Computed values

r²SCAN predicts that tetragonal La$_{2}$Zn$_{4}$GaGe$_{3}$ (space group P$\bar{4}$m2, no. 115) has a field gradient Vzz (La) of 4.18 ×10²¹ V/m², a field gradient's asymmetry (La) of 0.55, a quadrupole coupling size (La) of 20.8 MHz, a highest NQR line (La) of 4.32 MHz, a field gradient Vzz (Ga) of -9.43 ×10²¹ V/m² and a field gradient's asymmetry (Ga) of 0.00.

r²SCAN predicts that hexagonal Ti$_{5}$Ge$_{3}$C (space group P6$_{3}$/mcm, no. 193) has a field gradient Vzz (Ge) of -10.3 ×10²¹ V/m², a field gradient's asymmetry (Ge) of 0.90, a quadrupole coupling size (Ge) of 49.0 MHz, a highest NQR line (Ge) of 7.60 MHz, a field gradient Vzz (C) of -0.28 ×10²¹ V/m² and a field gradient's asymmetry (C) of 0.00.

r2SCAN+rVV10 predicts that orthorhombic Si$_{2}$H$_{6}$S (space group Pbcn, no. 60) has a field gradient Vzz (S) of -12.9 ×10²¹ V/m², a field gradient's asymmetry (S) of 0.53, a quadrupole coupling size (S) of 21.7 MHz and a highest NQR line (S) of 11.3 MHz.

r2SCAN+rVV10 predicts that trigonal U(HPO$_{3}$)$_{2}$ (space group P$\bar{3}$m1, no. 164) has a field gradient Vzz (H) of 1.72 ×10²¹ V/m², a field gradient's asymmetry (H) of 0.00, a quadrupole coupling size (H) of 0.119 MHz, a highest NQR line (H) of 0.089 MHz, a field gradient Vzz (P) of -2.64 ×10²¹ V/m² and a field gradient's asymmetry (P) of 0.11.

r2SCAN+rVV10 predicts that SrLaAgTeSe2 (space group Cmcm) has a field gradient Vzz (Se) of 12.1 ×10²¹ V/m² and a field gradient's asymmetry (Se) of 0.14.

r2SCAN+rVV10 gives monoclinic CsRuS$_{2}$ (space group C2/m, no. 12) a field gradient Vzz (Cs) of 5.40 ×10²¹ V/m², a field gradient's asymmetry (Cs) of 0.51, a quadrupole coupling size (Cs) of 0.448 MHz, a highest NQR line (Cs) of 0.093 MHz, a field gradient Vzz (Ru) of -13.9 ×10²¹ V/m² and a field gradient's asymmetry (Ru) of 0.04.

r²SCAN predicts that monoclinic Rb$_{3}$LiPtO$_{4}$ (space group C2/c, no. 15) has a field gradient Vzz (Li) of -0.151 ×10²¹ V/m², a field gradient's asymmetry (Li) of 0.19, a quadrupole coupling size (Li) of 0.146 MHz and a highest NQR line (Li) of 0.074 MHz.

r²SCAN predicts that tetragonal TlSmMo$_{2}$O$_{8}$ (space group P4/nnc, no. 126) has a field gradient Vzz (Tl) of 7.51 ×10²¹ V/m², a field gradient's asymmetry (Tl) of 0.00, a field gradient Vzz (Mo) of -5.50 ×10²¹ V/m², a field gradient's asymmetry (Mo) of 0.00, a quadrupole coupling size (Mo) of 2.93 MHz and a highest NQR line (Mo) of 0.878 MHz.